Simulation summary

InGa2PBi2 (I-4m2) by DFT (LDA) => lowest zone-center optical phonon frequency (negative if imaginary) 25.13 cm⁻¹
SnSi4C (P3m1) by MACE-MPA-0 (machine-learned potential) (remark: doubtful: it relaxed to a cell whose proportions differ from the given one's by over 8%) => lowest zone-center optical phonon frequency (negative if imaginary) 50.70 cm⁻¹
scandium thallium selenide ScTlSe2 (R-3m), -2.4% uniaxial strain along [0001] by DFT-PBEsol => lowest zone-center optical phonon frequency (negative if imaginary) 53.46 cm⁻¹
Al2Ga2SbAs3 (Cm) by PET-OMat-S (machine-learned potential) => lowest zone-center optical phonon frequency (negative if imaginary) 53.94 cm⁻¹
AlGaP2 (P-4m2), -2.25% uniaxial strain along [110], other dimensions held by DFT-PBE => lowest zone-center optical phonon frequency (negative if imaginary) 118.8 cm⁻¹
BN (boron nitride) (Fmm2), -1% uniaxial strain along [010] by r2SCAN+rVV10 => lowest zone-center optical phonon frequency (negative if imaginary) 763.0 cm⁻¹
rock-salt NaF (Fm-3m), +2% uniaxial strain along [110], other dimensions held by MACE-MPA-0 (machine-learned potential) => lowest zone-center optical phonon frequency (negative if imaginary) 186.0 cm⁻¹
HfSi5C6 (P3m1) by PET-OMat-S (machine-learned potential) => lowest zone-center optical phonon frequency (negative if imaginary) -60.29 cm⁻¹
RhPt intermetallic (R-3m), -0.8% biaxial strain in the (0001) plane by PET-MAD-S 1.6 (machine-learned potential) => lowest zone-center optical phonon frequency (negative if imaginary) 126.7 cm⁻¹
palladium gallium silicide Pd4Ga3Si (R3) by PET-MAD-S 1.6 (machine-learned potential) => lowest zone-center optical phonon frequency (negative if imaginary) 94.15 cm⁻¹
gallium aluminum nitride Ga5AlN6 (Cm) by PET-OMAD-S+D3(BJ) (machine-learned potential) => lowest zone-center optical phonon frequency (negative if imaginary) 132.7 cm⁻¹
CaMg2Bi2 intermetallic (P-3m1), -4.5% uniaxial strain along [11-20] by SevenNet-0 (machine-learned potential) => lowest zone-center optical phonon frequency (negative if imaginary) 51.41 cm⁻¹
GeTe (germanium telluride), sheet by DFT-PBE => lowest zone-center optical phonon frequency (negative if imaginary) 57.79 cm⁻¹
Y2CoAl8 intermetallic (P4/mmm) by SevenNet-0 (machine-learned potential) => lowest zone-center optical phonon frequency (negative if imaginary) 66.50 cm⁻¹
Ge11Sn (P3m1) by MACE-MPA-0 (machine-learned potential) => lowest zone-center optical phonon frequency (negative if imaginary) 36.79 cm⁻¹
lanthanum lutetium titanium oxide LaLuTi2O6 (P4/mmm) by MACE-MPA-0 (machine-learned potential) => lowest zone-center optical phonon frequency (negative if imaginary) -137.2 cm⁻¹
Ti3S5Se (P3m1) by PBE+D3(BJ) => lowest zone-center optical phonon frequency (negative if imaginary) 36.84 cm⁻¹
magnesium cobalt telluride MgCoTe2 (P-4m2) by revPBE (remark: not the ground state; doubtful) => lowest zone-center optical phonon frequency (negative if imaginary) 65.98 cm⁻¹
3R graphite (carbon), +2% biaxial strain in the (0001) plane, other dimensions held by GFN1-xTB (tight binding) => lowest zone-center optical phonon frequency (negative if imaginary) 782.7 cm⁻¹
ScRbOSe (Pmm2) by MACE-MPA-0 (machine-learned potential) (remark: doubtful: it relaxed to a cell whose proportions differ from the given one's by over 8%) => lowest zone-center optical phonon frequency (negative if imaginary) 64.88 cm⁻¹
Li2TeO3 (lithium tellurite) (Cc) by DFT (LDA) => lowest zone-center optical phonon frequency (negative if imaginary) 68.35 cm⁻¹, ε∞ (isotropic average) 4.091, polarization-averaged long-wavelength refractive index 2.023
iridium silicide Ir2Si (P6_3/mmc), at 10 GPa by MACE-MPA-0 (machine-learned potential) => lowest zone-center optical phonon frequency (negative if imaginary) -177.7 cm⁻¹
lithium copper sulfide LiCuS (F-43m) by PET-OMAD-S (machine-learned potential) => lowest zone-center optical phonon frequency (negative if imaginary) 163.8 cm⁻¹
zincblende SiGe (F-43m), +3.6% biaxial strain in the (110) plane, other dimensions held by PET-MAD-S 1.6 (machine-learned potential) => lowest zone-center optical phonon frequency (negative if imaginary) 374.7 cm⁻¹